According to PBEsol, the Ba-Rh-Cu compound BaRhCu2 (R3m) has a direction-averaged ρλ of 15.34 10⁻¹⁶ Ω m², an in-plane ρλ product of 11.32 10⁻¹⁶ Ω m², a (ρλ)_c of 52.98 10⁻¹⁶ Ω m² and a Hill-averaged Poisson ratio of 0.337.

According to r²SCAN, calcium cobalt silicide (CaCo2Si2) (I4/mmm) (same cell size and shape as CaAg2Si2) has a direction-averaged ρλ of 14.19 10⁻¹⁶ Ω m², an in-plane ρλ product of 12.14 10⁻¹⁶ Ω m² and a (ρλ)_c of 21.41 10⁻¹⁶ Ω m².

At the PBEsol level, the Ba-Ag-Sn compound BaAgSn (P-6m2) shows a direction-averaged ρλ of 24.26 10⁻¹⁶ Ω m², an in-plane ρλ product of 43.84 10⁻¹⁶ Ω m², a (ρλ)_c of 12.82 10⁻¹⁶ Ω m², a Hill-averaged Poisson ratio of 0.275, a speed of sound (longitudinal, polycrystalline) of 3.049 km/s and an aggregate shear-wave velocity VS of 1.698 km/s.

According to BEEF-vdW, the Ni-Cu-Ga compound Ni2CuGa (I-4m2) (same cell size and shape as Ni2CuAl) has a direction-averaged ρλ of 8.627 10⁻¹⁶ Ω m², an in-plane ρλ product of 10.45 10⁻¹⁶ Ω m² and a (ρλ)_c of 6.394 10⁻¹⁶ Ω m².

According to PBEsol, Sc2SbTe (P4/mmm) has a direction-averaged ρλ of 17.02 10⁻¹⁶ Ω m², an in-plane ρλ product of 16.96 10⁻¹⁶ Ω m², a (ρλ)_c of 17.13 10⁻¹⁶ Ω m², a Hill-averaged Poisson ratio of 0.267, a speed of sound (longitudinal, polycrystalline) of 4.657 km/s and an aggregate shear-wave velocity VS of 2.627 km/s.

According to r²SCAN, SrZnIn2Sn (I4mm) (remark: doubtful) has a direction-averaged ρλ of 30.57 10⁻¹⁶ Ω m², an in-plane ρλ product of 25.04 10⁻¹⁶ Ω m² and a (ρλ)_c of 54.75 10⁻¹⁶ Ω m².

According to PBEsol, the Y-Zr-Au compound YZr2Au (P4mm) has a direction-averaged ρλ of 13.10 10⁻¹⁶ Ω m², an in-plane ρλ product of 11.83 10⁻¹⁶ Ω m², a (ρλ)_c of 16.69 10⁻¹⁶ Ω m², a Hill-averaged Poisson ratio of 0.311, a speed of sound (longitudinal, polycrystalline) of 3.978 km/s and an aggregate shear-wave velocity VS of 2.083 km/s.

According to PBEsol, the Sc-Rh-Ni compound ScRh2Ni (P4/mmm) (same cell size and shape as ScRh2Pt) has a direction-averaged ρλ of 7.080 10⁻¹⁶ Ω m², an in-plane ρλ product of 6.644 10⁻¹⁶ Ω m² and a (ρλ)_c of 8.149 10⁻¹⁶ Ω m².